DFT results

formula  method  remark  result
Pnma Ir3Si4(100) on Pnma Sb2S3(100)  r2SCAN+rVV10 with HSE06 band edges  this method failed a lab check: a barrier's change between two metals on one substrate  Schottky barrier Φn 0.55 eV; Schottky barrier Φp 1.24 eV
PdS2(001)/Na3AgO2(001)  r2SCAN+rVV10 with HSE06 band edges  -  Ev(PdS2) - Ev(Na3AgO2) -0.34 eV; Ec(PdS2) - Ec(Na3AgO2) -1.73 eV
AgMg(110) on Zr-ended CaZrO3(010) (orthorhombic perovskite structure)  r2SCAN+rVV10  -  interfacial separation 2.15 Å
Pmmn CuTe(001) on Pnma LaLuO3(111)  r2SCAN+rVV10 with HSE06 band edges  this method failed a lab check: a barrier's change between two metals on one substrate  Schottky barrier Φn 5.34 eV; Schottky barrier Φp 1.21 eV